First-principles data

formula	symmetry	method	remark	energy relative to the composition-weighted average of Y₃Ru₂Ni and Lu₃Ru₂Ni in their P4/mmm forms [meV/atom]
Y₅LuRu₄Ni₂	I4/mmm, #139	vdW-DF2	doubtful: it includes the strain energy of another functional's geometry	1.271